DFT results

Within r2SCAN, NiP2 (space group Pnma) is found to have a shear modulus of 63 GPa and an elastic modulus of 162 GPa.
Within r2SCAN, Co4Pt23 (space group P-31m) is found to have a shear modulus of 78 GPa and an elastic modulus of 213 GPa.